Relaxed structures from a DFT study of interstitial O near the interface of amorphous Al2O3 on amorphous InGa3Zn2O8

They can include metastable forms and reference structures, such as a clean host or a free molecule. Learned potentials proposed many of the starting structures, and made any amorphous part.

A periodic cell (Al104Ga60In20O317Zn40, charge -1, net moment 1 μB), relaxed in HSE06:
541
Lattice="11 11 0 -11 11 0 0 0 25.3497" pbc="T T T"
Ga -2.632 3.947 0.22
O -3.137 9.36 0.227
O 7.857 9.37 0.213
Ga -2.622 14.933 0.189
O 0.283 9.891 0.279
O 0.276 20.912 0.266
In 2.532 3.895 0.369
In 2.535 14.903 0.394
O -5.395 7.197 0.701
O 5.598 7.182 0.684
Zn -3.453 11.312 0.699
Zn 7.519 11.32 0.685
Zn -7.415 11.687 0.669
Zn 3.595 11.677 0.682
Ga -1.421 9.083 0.93
Ga -5.46 16.236 0.932
Ga -1.422 20.101 0.908
Ga 3.439 7.32 0.996
Ga 5.539 16.254 0.958
Ga 3.435 18.343 0.989
O 3.681 5.449 1.123
O -2.084 5.515 1.137
O -2.047 16.483 1.116
O 3.679 16.474 1.121
In -0.048 6.19 1.245
O 1.508 7.704 1.192
O -5.228 14.184 1.181
O 5.772 14.207 1.199
In -0.023 17.199 1.218
O 1.506 18.728 1.171
O -1.995 13.84 1.543
O -1.993 2.883 1.588
Zn -0.047 13.881 1.627
O 0.331 1.007 1.741
Zn -0.047 2.901 1.658
O 0.346 11.991 1.719
O -8.045 13.319 1.664
O 2.956 13.308 1.668
O 3.291 10.118 1.765
O -7.741 10.154 1.77
Zn -9.584 9.718 1.892
Zn 1.449 9.681 1.891
O -2.027 10.538 2.144
O 8.976 10.567 2.113
O -4.729 11.363 2.177
O 6.266 11.383 2.176
O -1.14 7.803 2.338
O 0.738 15.491 2.322
O -1.132 18.812 2.302
O 0.702 4.518 2.386
Ga -4.973 13.106 2.606
Ga 6.044 13.125 2.624
Zn -2.698 17.427 2.722
O -5.039 5.549 2.802
Zn -2.735 6.418 2.771
O -7.094 7.837 2.757
O 3.932 7.795 2.764
O -5.02 16.512 2.768
O 7.242 8.013 3.03
O -3.783 8.01 3.136
Ga -0.704 11.382 3.113
Ga 10.258 11.416 3.145
Zn -2.298 14.656 3.212
Zn -2.275 3.674 3.291
Ga 5.623 7.29 3.322
Ga -5.426 7.319 3.366
In 7.288 10.022 3.424
Ga -8.201 13.039 3.446
Ga -7.199 9.912 3.49
Ga 3.863 9.898 3.482
In -3.76 10.018 3.469
Ga 2.811 13.034 3.454
O 0.384 9.848 3.596
O 0.347 20.866 3.585
O -6.366 13.546 3.85
O -3.715 13.466 3.896
O 7.295 13.483 3.909
O 4.633 13.566 3.856
Zn -6.273 15.581 3.851
Zn 4.743 15.594 3.901
O 0.925 17.755 3.876
Ga -0.309 19.111 3.942
O 0.928 6.761 3.959
Ga -0.319 8.109 3.974
Ga 1.249 4.853 4.118
O 2.873 11.377 4.144
Ga 1.25 15.841 4.056
O -8.187 11.393 4.159
O -2.3 16.226 4.228
O -1.018 1.865 4.308
O -2.324 5.259 4.305
Zn 2.779 7.194 4.31
O -1.016 12.821 4.257
Zn 2.772 18.17 4.304
O -5.627 9.783 4.411
O 5.452 9.755 4.362
O 1.787 3.019 4.572
O 1.737 13.969 4.569
O 3.118 5.277 4.707
O 3.072 16.235 4.655
O 8.586 10.7 4.913
O 3.034 8.941 5.043
O -8.108 8.958 5.025
O -2.439 10.676 4.95
Zn 1.635 10.324 5.133
O 5.256 7.22 5.164
O -5.948 7.266 5.178
Zn -9.464 10.398 5.158
Ga -2.734 12.516 5.173
Ga 8.249 12.542 5.23
O -1 8.072 5.647
Ga -5.594 13.475 5.58
Ga 5.386 13.48 5.594
O -5.149 15.277 5.584
O 5.844 15.284 5.627
O -1.029 19.031 5.599
Zn -0.315 13.912 5.806
O 0.482 15.713 5.774
Zn -0.379 2.919 5.941
O 0.495 4.697 5.857
Ga -6.483 8.889 6.023
Ga 4.768 8.869 5.991
O -4.407 12.191 6.098
O 6.566 12.189 6.062
In -3.217 15.906 6.088
In -3.248 4.999 6.194
Zn 4.676 5.854 6.317
O -2.275 13.858 6.437
Zn 4.745 16.88 6.42
O -2.324 2.916 6.501
In 2.379 14.907 6.539
Zn -0.32 17.335 6.522
In 2.363 3.816 6.576
Zn -0.295 6.357 6.578
In -1.975 9.588 6.708
In 8.993 9.552 6.667
O 0.572 10.348 6.687
O 0.455 21.321 6.684
O -6.989 13.48 6.781
O 3.973 13.482 6.773
O -6.534 10.481 7.027
O 4.568 10.469 6.992
O 6.934 9.135 7.134
O -3.98 9.215 7.257
O -1.893 5.821 7.438
Ga -4.766 10.857 7.371
Ga 6.378 10.888 7.402
O -1.89 16.698 7.351
O 0.917 2.439 7.463
O 1.263 7.11 7.472
O 0.865 13.553 7.451
O 1.219 18.066 7.468
O -4.768 17.031 7.629
O 3.575 5.124 7.732
O -4.767 6.061 7.657
O 4.246 8.008 7.728
Zn 1.422 11.698 7.738
O 3.539 16.156 7.739
Ga 0.671 19.742 7.728
O -6.886 8.116 7.84
Ga 0.795 8.806 7.77
O 8.567 11.319 7.902
Zn -9.611 11.52 7.948
O -2.182 11.315 8.049
In -3.014 13.276 8.408
O -0.941 8.944 8.493
Ga -6.635 12.889 8.489
Ga 4.396 12.91 8.483
In 7.958 13.293 8.539
O -1.041 19.891 8.47
Ga 3.798 9.8 8.584
Zn 2.818 6.809 8.697
O -4.898 12.216 8.693
O 6.058 12.169 8.732
O -4.066 15.143 8.685
Zn 2.776 17.766 8.701
In -4.92 7.866 8.809
O -9.123 9.537 8.83
Ga -7.262 9.876 8.767
O 3.049 11.756 8.841
In 6.149 7.937 8.912
O 2.011 9.484 8.915
Ga -5.813 15.863 8.904
Ga 5.382 15.874 8.949
O -7.899 11.72 8.971
O -3.935 4.072 9.084
Ga 0.317 2.702 9.24
Zn -2.25 5.176 9.198
Ga 0.25 13.831 9.22
Zn -2.305 16.345 9.168
O -1.363 3.33 9.473
O -1.496 14.326 9.49
O 0.038 0.82 9.614
O 4.396 14.345 9.628
O 5.232 9.638 9.718
O -5.604 9.737 9.675
Ga 9.256 10.864 9.684
Ga -1.438 10.965 9.745
O 0.189 11.952 9.682
O -6.572 14.301 9.671
O 1.565 3.957 9.822
O 1.508 15.029 9.841
Ga -1.568 7.979 9.931
O -3.316 17.964 9.858
O -6.162 6.329 9.989
O 4.758 6.339 9.959
O -3.286 7.408 9.987
O 7.948 9.606 10.13
Ga -1.809 19.145 10.055
Zn 1.87 11.085 10.33
O -1.021 6.295 10.375
Zn -9.908 10.347 10.486
O -2.81 12.035 10.537
O 8.184 12.229 10.494
O -1.036 17.446 10.452
O 2.004 6.951 10.605
Zn 6.444 10.945 10.626
Zn -4.717 11.254 10.555
O 2.09 17.915 10.669
Ga 2.996 14.417 10.815
Ga 3.023 3.388 10.855
O -1.231 9.529 11.001
In 0.665 5.433 11.13
O -0.65 20.531 11.081
In 0.609 16.512 11.159
O -8.238 9.775 11.255
O 2.841 9.85 11.374
O 2.413 12.801 11.517
O -8.567 12.853 11.608
In -1.862 2.624 11.66
Zn -3.129 6.323 11.733
In -1.893 13.565 11.676
Ga 4.485 6.38 11.785
Zn -3.086 17.269 11.761
Ga 4.474 17.343 11.793
Ga 2.167 8.28 11.889
O -0.035 3.571 11.975
O 3.584 4.704 12.046
O 5.387 11.924 12.048
O -5.699 12.016 12.042
O -0.092 14.582 11.951
Ga 2.223 19.219 11.999
O 3.563 15.671 12.055
O -2.772 4.475 12.182
Zn -7.47 11.251 12.228
O -2.843 15.398 12.168
O -4.889 6.883 12.436
O 6.133 6.923 12.4
Zn 3.705 11.15 12.485
Ga -1.141 9.11 12.849
Ga 1.111 12.543 12.846
O -0.701 1.156 12.871
Ga 1.088 1.573 12.852
O 3.511 7.49 12.95
O -0.681 12.117 12.852
O -2.434 18.912 12.857
Ga -0.996 20.113 12.865
O -7.435 7.456 13.016
O -2.481 7.845 12.972
O 0.625 8.332 13.016
O 0.731 19.298 13.159
O 0.607 5.658 13.268
O 0.578 16.639 13.307
Ga -4.841 12.811 13.416
Ga 6.201 12.83 13.38
Ga 6.817 8.257 13.523
O -9.046 11.068 13.499
Ga -4.242 8.232 13.554
O 2.03 11.114 13.559
O -2.988 13.061 13.623
O 8.034 13.118 13.643
Al 0.052 4.067 13.69
O -5.015 14.625 13.725
O 5.997 14.643 13.667
Al 0.028 15.037 13.67
Zn 4.116 4.129 13.77
O -4.385 10.026 13.8
O 6.617 10.034 13.799
Zn 4.135 15.127 13.777
Al -3.174 4.068 13.851
Al -3.19 15.043 13.861
O 1.284 2.889 14.1
O 1.282 13.875 14.074
Al 0.716 7.052 14.278
O -1.262 10.027 14.44
O 9.755 10.03 14.447
Al 0.709 17.998 14.366
O -1.437 4.034 14.624
Ga -1.545 11.94 14.595
Ga 9.464 11.953 14.596
O -1.459 14.971 14.608
O -3.477 5.584 14.82
Al 3.772 7.498 14.789
O -3.466 16.595 14.792
Al -7.228 7.48 14.865
O 4.245 5.712 15.012
O 4.248 16.686 15.043
O -5.192 7.602 15.111
O 5.811 7.616 15.074
O -7.611 9.281 15.105
O 3.396 9.285 15.097
Al -8.959 10.471 15.124
O -5.457 12.339 15.143
O 5.544 12.353 15.112
O 2.126 6.778 15.243
Al 2.051 10.477 15.17
O -0.638 7.274 15.347
Al -4.488 10.83 15.332
Al 6.515 10.848 15.322
O 2.13 17.737 15.299
O -0.661 18.26 15.401
O 3.333 3.434 15.509
O 3.33 14.41 15.505
Al -5.087 5.78 15.644
Al -5.085 16.795 15.616
Al -2.198 6.482 15.749
Al -2.242 17.501 15.803
O -0.425 1.908 15.921
Al 1.479 2.515 15.86
Al 2.598 5.13 15.893
Al -1.01 8.992 15.938
O -2.896 11.355 15.93
O 8.104 11.376 15.923
O -0.425 12.889 15.907
Al 1.475 13.509 15.851
Al 2.61 16.094 15.909
O 0.715 9.655 16.047
O -8.674 11.957 16.036
Al -1.008 20.003 15.95
O 0.724 20.653 16.046
O -2.688 8.209 16.102
O 2.325 11.964 16.063
O -2.708 19.246 16.078
O 0.907 4.289 16.162
Al -6.16 13.699 16.164
Al 4.842 13.682 16.164
O 0.9 15.268 16.154
Al -1.112 3.57 16.412
Al -1.115 14.549 16.406
O -5.217 9.792 16.527
O 5.775 9.814 16.516
O -5.13 15.135 16.489
O 5.874 15.112 16.492
Al -4.361 8.207 16.747
Al 6.621 8.227 16.728
Al -6.887 9.362 16.731
Al 4.116 9.355 16.73
O -1.945 16.154 16.944
O -2.824 2.872 16.969
O -1.941 5.181 16.953
O -6.888 7.647 17.006
O 4.15 7.651 17.029
O -2.835 13.853 16.962
O -4.202 17.384 17.149
O -4.245 6.366 17.191
Al -3.607 4.415 17.374
Al -3.609 15.397 17.369
Al -2.934 12.196 17.49
Al 8.07 12.212 17.485
O 2.735 5.324 17.632
O -8.031 10.204 17.649
O 2.96 10.197 17.634
O 2.734 16.299 17.646
O -6.591 12.948 17.662
O 4.408 12.938 17.663
O 1.646 2.525 17.813
Al 1.21 9.618 17.779
O 1.638 13.522 17.825
Al 1.22 20.625 17.77
Al -8.218 12.027 17.913
Al 2.779 12.025 17.925
O -0.709 9.108 18.12
O -0.719 20.113 18.105
O -0.595 3.464 18.232
Al 1.266 4.353 18.215
Al 2.978 6.991 18.164
O 1.507 7.957 18.237
O -0.605 14.451 18.23
Al 1.263 15.34 18.226
Al 2.959 17.979 18.155
O 1.498 18.958 18.232
O -4.365 11.606 18.337
O 6.64 11.616 18.334
O -4.062 8.53 18.474
O 6.93 8.537 18.457
O -1.535 11.808 18.498
O 9.464 11.817 18.495
Al 0.03 1.805 18.553
O 0.215 5.742 18.578
O -10.017 11.196 18.602
O 0.986 11.191 18.611
Al 0.029 12.799 18.565
O 0.213 16.736 18.571
Al -3.651 6.83 18.942
Al -1.433 16.058 18.948
Al -3.654 17.84 18.924
Al -0.15 18.436 18.943
Al -1.429 5.062 18.962
Al -0.146 7.436 18.958
O -3.397 4.782 19.095
O -1.908 6.867 19.1
O -3.406 15.785 19.081
O -1.91 17.865 19.065
Al -5.762 12.546 19.208
Al 5.24 12.549 19.211
Al 9.566 10.248 19.343
Al -4.521 10.057 19.395
Al 6.48 10.063 19.385
Al -1.433 10.241 19.351
O -6.177 9.356 19.654
O 4.827 9.358 19.66
O -7.489 11.928 19.664
O 3.511 11.925 19.669
O 3.565 6.822 19.798
O 3.561 17.818 19.786
O 1.958 4.263 20.031
O 1.957 15.258 20.034
O -4.944 6.442 20.098
O 6.061 6.447 20.086
O -4.938 13.911 20.123
O 6.056 13.913 20.131
O -2.931 10.07 20.225
O 8.066 10.067 20.218
O 0.567 1.887 20.269
O 0.565 12.88 20.28
Al -9.923 11.145 20.483
Al 1.079 11.138 20.494
Al -4.763 15.703 20.512
Al 6.235 15.701 20.522
Al -5.998 7.834 20.641
Al 5.008 7.836 20.649
O -8.805 9.741 20.592
O 2.201 9.738 20.6
O -5.172 11.464 20.627
O 5.83 11.466 20.626
O -1.123 4.708 20.689
O 0.292 7.492 20.678
Al -7.131 10.464 20.673
Al 3.875 10.464 20.68
O -1.131 15.711 20.675
O 0.28 18.496 20.665
Al 3.025 5.487 20.79
O -0.465 10.312 20.789
Al 3.022 16.489 20.788
O -0.468 21.32 20.781
Al 1.403 3.056 21.212
Al 1.405 14.053 21.215
O 4.457 4.595 21.365
O 4.449 15.597 21.375
Al 0.149 5.824 21.533
Al 1.831 8.141 21.535
Al -4.331 12.824 21.47
Al 6.665 12.826 21.479
Al 0.141 16.828 21.522
Al 1.822 19.146 21.524
O -4.653 8.593 21.605
O 6.353 8.59 21.616
O 1.908 6.248 21.921
O -7.316 8.218 21.885
O 3.689 8.221 21.895
Al -3.293 9.57 21.889
Al 7.706 9.581 21.886
O 1.899 17.254 21.91
O -3.73 4.883 22.034
O -2.658 13.344 21.969
O 8.338 13.355 21.975
O -3.728 15.879 22.024
Al -2.047 4.22 22.143
Al -2.043 15.217 22.133
O -8.229 13.448 22.231
O 2.767 13.447 22.241
O -9.899 11.386 22.281
O 1.104 11.375 22.292
O 0.527 3.995 22.391
O 0.519 14.998 22.376
O -6.994 10.94 22.475
O 4.012 10.945 22.479
Al -0.279 10.161 22.599
Al -6.779 14.382 22.631
Al 4.215 14.385 22.643
Al -0.281 21.176 22.593
O -1.811 9.051 22.724
O -1.812 20.065 22.721
O -1.11 6.035 22.778
O -5.289 13.449 22.831
O 5.708 13.458 22.84
O -1.121 17.041 22.762
O -3.795 11.093 22.85
O 7.202 11.106 22.852
O 0.904 8.806 23.044
Al -8.43 11.829 23.033
Al 2.573 11.825 23.04
O 0.904 19.82 23.032
Al -4.352 5.776 23.439
O -5.918 6.407 23.419
O 5.086 6.402 23.41
Al -4.345 16.777 23.429
Al -1.666 7.471 23.55
Al -6.706 7.927 23.481
Al 4.293 7.919 23.491
Al -5.532 10.816 23.508
Al 5.469 10.819 23.517
Al -2.472 12.352 23.453
Al 8.526 12.373 23.463
Al -1.667 18.479 23.538
O -1.676 3.778 23.936
O -0.972 11.47 23.874
O 10.028 11.49 23.872
O -1.666 14.771 23.918
O -3.341 7.115 24.028
Al 0.1 14.971 24.046
O -3.339 18.115 24.029
Al 0.088 3.985 24.056
O -5.534 9.158 24.136
O 5.458 9.158 24.143
O -6.889 14.488 24.391
O 4.105 14.488 24.403
O -8.032 8.042 24.639
O 2.963 8.017 24.649
O 2.166 11.549 24.696
O -8.848 11.573 24.69
O -4.309 4.595 24.827
Al 1.129 8.381 24.787
O -3.421 12.907 24.85
Al -5.235 13.591 24.75
Al 5.763 13.608 24.764
O -4.301 15.588 24.814
Al 1.132 19.404 24.775
O -5.835 11.868 24.89
O 5.175 11.873 24.899
O 7.58 12.926 24.863
O 0.96 5.158 25.023
O -0.662 7.705 24.998
Al -4.348 8.197 25.049
Al 6.651 8.196 25.048
O 0.576 13.592 25.041
O 0.972 16.151 25.001
O -0.657 18.718 24.979
O 0.571 2.612 25.062
Al 0.439 0.769 25.217
Al 0.451 11.748 25.208
